Computed values

[r2SCAN meta-GGA] Ti13Nb3N16 in Pm-3m: volume = 9.7 Å³/atom
[r2SCAN meta-GGA] WNiB in P-62m: volume = 10.3 Å³/atom
[r2SCAN+rVV10] RhNiEr₂As₂ (11-28) in P-6m2, without spin polarization: work function = 3.99 eV
[HSE06 hybrid DFT] silicon ditelluride in I2₁3: computed least direct gap = 2.12 eV